First-principles data

Crystal  Case  Theory  Remark  Magnitude of the saddle's imaginary frequency (along [001]) [THz]
vacant Pd site on the Pd-terminated (11-20) facet of Pd2Si (structure type Fe2P)  bulk-truncated surface, most stable termination  r2SCAN meta-GGA  not checked against measurements; this ideal face wouldn't be stable in equilibrium; the crystal distorts easily, so it may depend on the cell  1.0